Task: estimate the SCAN result for intermetallic ZrGa3 in I4/mmm.
Answer: average DOS within approximately ±0.2 eV of the Fermi level 0.259 states/eV per atom and mean Fermi velocity ⟨vF⟩ 7.957 10⁵ m/s

Q: What does r2SCAN meta-GGA give for dyscrasite (Ag3Sb) in Pmm2?
A: The average DOS within approximately ±0.2 eV of the Fermi level is 0.283 states/eV per atom and the mean Fermi velocity ⟨vF⟩ is 9.384 10⁵ m/s.

Q: What does SCAN give for intermetallic W2CuAl5 in P4/mmm (+1.6% biaxial strain in the (110) plane, other dimensions held) (remark: doubtful)?
A: The average DOS within approximately ±0.2 eV of the Fermi level is 0.102 states/eV per atom.

Q: What does DFT-LDA give for Cu2MnGaSe4 (copper manganese gallium selenide) in I-4 (-0.5% uniaxial strain along [001])?
A: The average DOS within approximately ±0.2 eV of the Fermi level is 0.315 states/eV per atom, the spin polarisation in the vicinity of the Fermi level is 99.89 % and the highest spin magnetic moment among all atomic sites is 4.207 μB.

Task: estimate the DFT-LDA result for intermetallic AlW in Cmmm (on the lattice of TiW).
Answer: average DOS within approximately ±0.2 eV of the Fermi level 0.499 states/eV per atom and mean Fermi velocity ⟨vF⟩ 6.503 10⁵ m/s

Task: estimate the GGA-PBEsol result for Ba2TiMoO6 (barium titanium molybdenum oxide) in Fm-3m.
Answer: average DOS within approximately ±0.2 eV of the Fermi level 0.347 states/eV per atom

Q: What does GGA-PBE give for Ti3MoSi4 (titanium molybdenum silicide) in Pm (+3% uniaxial strain along [010], other dimensions held)?
A: The average DOS within approximately ±0.2 eV of the Fermi level is 0.699 states/eV per atom, the total energy per atom referenced to zero strain is 9.487 meV atom⁻¹ and the tension-positive uniaxial stress is 6.692 GPa.

Task: estimate the GGA-PBE result for intermetallic Ni3Au in Cmmm (on the lattice of Ni3Cu).
Answer: average DOS within approximately ±0.2 eV of the Fermi level 1.132 states/eV per atom, mean Fermi velocity ⟨vF⟩ 3.113 10⁵ m/s, spin polarisation in the vicinity of the Fermi level -64.38 % and highest spin magnetic moment among all atomic sites 0.562 μB